Computed values

GaSbSe (space group Pnma, no. 62) by r²SCAN+rVV10 => E_f -0.4 eV/atom